Computed values

tetragonal Mg₂Zn₂SSeTe₂ in P4mm / rev-vdW-DF2 / unit cell dimension a: 3.917 Å / lattice parameter c: 11.54 Å / ρ: 5.115 g/cc / mean distance to the closest neighbouring atom: 2.628 Å
monoclinic ordered Ga₀.₇₅Al₀.₂₅N in Cm, ε_biax = +2% in the (100) plane / GGA-PBE / unit cell dimension a: 11.74 Å / lattice parameter b: 3.259 Å / lattice parameter c: 5.643 Å / ρ: 5.125 g/cc / mean distance to the closest neighbouring atom: 1.953 Å / smallest first-neighbour distance of aluminum: 1.921 Å
orthorhombic Hf₃Cr₂Sn₆ intermetallic in Pmmn / GGA-PBE / unit cell dimension a: 5.868 Å / lattice parameter b: 8.603 Å / lattice parameter c: 9.347 Å
monoclinic Br₂Cl₃F₃ in Cm, ε_biax = +0.75% in the (001) plane / PBE+D3(BJ) / unit cell dimension a: 8.740 Å / lattice parameter b: 6.679 Å / lattice parameter c: 6.456 Å / ρ: 2.850 g/cc / mean distance to the closest neighbouring atom: 2.088 Å / smallest first-neighbour distance of bromine: 1.854 Å
cubic BaZrO₃ in Pm3̄m, under an applied pressure of 6 GPa / GGA-PBE / unit cell dimension a: 4.179 Å / ρ: 6.291 g/cc / mean distance to the closest neighbouring atom: 2.263 Å; vs experimental value: BaZrO3 (Pm-3m) at ambient pressure: a = 4.19 Å; BaZrO3 (cubic, Pm-3m) at ambient pressure: density 6.26 g/cm³ (theoretical (X-ray) density)
anti-NiAs-type NbN, uniaxial strain ε = +1.6% along [0001] / GGA-PBEsol / unit cell dimension a: 2.948 Å / lattice parameter c: 5.592 Å / ρ: 8.438 g/cc / mean distance to the closest neighbouring atom: 2.202 Å / smallest first-neighbour distance of nitrogen: 2.202 Å / first-shell N bond distance (max.): 2.202 Å; vs experimental value: unstrained NbN (cubic, Fm-3m): density 8.47 g/cm³ (298 K); unstrained NbN (δ', anti-NiAs type, P63/mmc): a = 2.968, c = 5.535 Å (nominal formula, NbNx)
WGeSi in I4mm, -2.4% uniaxial strain along [110] / GGA-PBE / unit cell dimension a: 3.251 Å / lattice parameter c: 8.126 Å / ρ: 11.01 g/cc / mean distance to the closest neighbouring atom: 2.622 Å / smallest first-neighbour distance of germanium: 2.656 Å / first-shell Ge bond distance (max.): 2.717 Å
FeSi-type RuSi in P213, at 4.5 GPa / GGA-PBE / unit cell dimension a: 4.703 Å / ρ: 8.245 g/cc / mean distance to the closest neighbouring atom: 2.384 Å / smallest first-neighbour distance of ruthenium: 2.384 Å / first-shell Ru bond distance (max.): 2.881 Å / ΔV/V: -2.050 %; vs experimental value: RuSi (B20, P213) at ambient pressure: a = 4.707 Å; RuSi (cubic, T^4, P213) at ambient pressure: density 8.3 g/cm³